[AM05] AgAl2Cu2Ni in #99: density of states within about 0.2 eV of the Fermi level = 0.312 states/eV per atom
[PBE+D3(BJ)] BiTaS4 in Cm, sheet, 4 layers (remark: doubtful): density of states within about 0.2 eV of the Fermi level = 0.284 states/eV per atom
[PBEsol] Ru2Si3WZr3 in #38: density of states within about 0.2 eV of the Fermi level = 0.382 states/eV per atom
[revPBE] CoTi, (110) film, about 8 Å thick, with Zr for the outermost Ti: density of states within about 0.2 eV of the Fermi level = 0.759 states/eV per atom